Calculated properties

formula  space group  system  theory  remark  result
monoclinic MnO4W  P2/c  molybdenum on the tungsten site (Mo_W), 1/4 substitution  PBEsol+U  -  net spin moment of the cell 20 μB; largest spin moment on one atom 4.549 μB
tetragonal F2Mg  -  copper on the magnesium site (Cu_Mg), -2.4% biaxial strain in the (001) plane, 1/8 doping  PBEsol  -  net spin moment of the cell 1 μB; largest spin moment on one atom 0.750 μB
GeSi2N4  Pm  neutral N vacancy (site 2 of 8), 28-atom cell  PBEsol  -  net spin moment of the cell 0.998 μB; largest spin moment on one atom 0.375 μB
In2GaAl2P5  Cm  neutral In vacancy (site 2 of 2), 30-atom cell  PBEsol+D3(BJ)  doubtful  net spin moment of the cell 0.939 μB
orthorhombic LiN3Si2  Cmc21  antimony on the silicon site (Sb_Si), 1/12 substitution  mBJ  -  net spin moment of the cell 1 μB; largest spin moment on one atom 0.292 μB
trigonal MoSe3TeW  P3m1  iodine on the tellurium site (I_Te) (next to 3 Mo), 1/6 substitution  PBE+D3(BJ)  doubtful  net spin moment of the cell 0.250 μB; largest spin moment on one atom 0.058 μB
polar orthorhombic O2Zr  -  neutral vacancy on the zirconium sublattice (V_Zr), 24 atoms/cell  PBE  doubtful: the moment doesn't fit the electron count, so bands are partly filled on this k-mesh  net spin moment of the cell 2.547 μB; largest spin moment on one atom 0.433 μB
α-AlF3  -  cadmium on the aluminum site (Cd_Al), 1/8 substitution  SCAN  -  net spin moment of the cell 1 μB; largest spin moment on one atom 0.188 μB
orthorhombic GeO16Si3Sn4  Imm2  neutral vacancy on the tin sublattice (V_Sn) (site 3 of 4), 24 atoms/cell  WC  -  net spin moment of the cell 3.984 μB; largest spin moment on one atom 0.547 μB
NaNO2  Imm2  C substituting for N, 25% C  SCAN  -  net spin moment of the cell 1 μB; largest spin moment on one atom 0.288 μB
Mo4S5Se3  P3m1  Sb substituting for S (site 5 of 5), 1 in 15  PBE  doubtful: the moment doesn't fit the electron count, so bands are partly filled on this k-mesh  net spin moment of the cell 0.691 μB; largest spin moment on one atom 0.168 μB
WMoS2Te2  -  V substituting for Mo in a sheet, under +2.4% of biaxial strain in its plane, 16.7% V  PBEsol  -  net spin moment of the cell 0.988 μB; largest spin moment on one atom 0.360 μB
C  -  B substituting for C in a sheet, 12.5% B  r2SCAN  doubtful  net spin moment of the cell 0.167 μB; largest spin moment on one atom 0.043 μB
trigonal ordered Cd0.5Zn0.5S  P3m1  nitrogen on the sulfur site (N_S) (next to 3 Cd and 1 Zn), x_N = 25%  PBEsol  doubtful: the moment doesn't fit the electron count, so bands are partly filled on this k-mesh  net spin moment of the cell 0.695 μB; largest spin moment on one atom 0.370 μB
MnRh2O4  I41/amd  Bi substituting for Mn, 1 in 4  PBEsol  doubtful: the moment doesn't fit the electron count, so bands are partly filled on this k-mesh  net spin moment of the cell 5.042 μB; largest spin moment on one atom 4.199 μB
Ba3ZrTi2O9  Amm2  P substituting for O (next to 2 Ti), 11.1% P  PBEsol  doubtful  net spin moment of the cell 0.059 μB; largest spin moment on one atom 0.018 μB
KLaTi2O6  P4/mmm  Cl substituting for O (site 3 of 3), 8.33% Cl  r2SCAN  doubtful: the moment doesn't fit the electron count, so bands are partly filled on this k-mesh  net spin moment of the cell 0.751 μB; largest spin moment on one atom 0.202 μB
ferroelectric LiO3Ta  R3c  hafnium on the tantalum site (Hf_Ta), x_Hf = 12.5%  LAK  -  net spin moment of the cell 1 μB; largest spin moment on one atom 0.153 μB
rhombohedral ordered Ge1.5Si1.5N4  R3  neutral native nitrogen interstitial (N_i), 28 atoms/cell  LDA  -  net spin moment of the cell 1 μB; largest spin moment on one atom 0.362 μB
orthorhombic Co2C  Pnnm  N substituting for C, under +3.6% of biaxial strain in the (001) plane, 12.5% N  PBEsol  -  net spin moment of the cell 0.047 μB; largest spin moment on one atom 0.006 μB
rhombohedral BaO3Ti  -  vanadium on the titanium site, 1/7 substitution  PBEsol  -  net spin moment of the cell 1 μB; largest spin moment on one atom 0.526 μB
cubic AgF6GeK  F-43m  antimony on the germanium site (Sb_Ge), 1/4 substitution  r2SCAN  -  net spin moment of the cell 1 μB; largest spin moment on one atom 0.257 μB
monoclinic ordered CdS0.6Se0.4  Cm  neutral cadmium-on-selenium antisite defect (Cd_Se) (site 1 of 2), 30 atoms/cell  PBEsol+D3(BJ)  doubtful  net spin moment of the cell 0.000 μB
Cd2Zn5O7  R3m  neutral Zn vacancy (site 3 of 5), 42-atom cell  r2SCAN  -  net spin moment of the cell 1.998 μB; largest spin moment on one atom 0.342 μB